Compound & Space group & System & Theory & Remark & Result \\
\hline
ordered Ga0.5Al0.5P & Cm & - & r2SCAN+D4 & doubtful: it includes the strain energy of another functional's geometry & E_f -0.62 eV atom⁻¹ \\
ordered Hf0.25Ti0.75N & Cmmm & shear strain of +1.5% between the [100] and [010] directions & DFT (PBEsol) & - & near-Fermi-level density of states (DOS, window half-width ≈ 0.2 eV) 0.399 states/eV per atom; energy difference ΔE with respect to the unstrained lattice 1.105 meV atom⁻¹; σ_shear 2.354 GPa \\